transition-state theory on rev-vdW-DF2//r²SCAN+rVV10 gives the reaction [C2H6N]* + MoCl5 → Cl* + [C2H6N]MoCl4 at a full inhibitor layer of (dimethylamino)trimethylsilane (bound by SiMe3(NMe2) + F* → C2H6N* + SiC3H9F; 2.5 per nm²) on a-HfO2 with 6.7 F/nm² (1.19 nm² supercell, gas pressure 10 Pa) (remark: not checked against measurements; an unconfirmed saddle; in the adsorbed product the ligand only bridges to the surface; one patch of a glass that a learned potential made; other bonds change too; the slab has a lower form; with estimated vibrations) a log10(k_rev/s⁻¹) at 400 °C of 0.3.